{"formula": "Hf3SnC4", "sg": "P-43m", "xc": "HSE06", "remark": "doubtful: it includes the strain energy of another functional's geometry", "excess enthalpy over a mechanical mixture of F-43m HfC and F-43m SnC [meV atom⁻¹]": 52.57}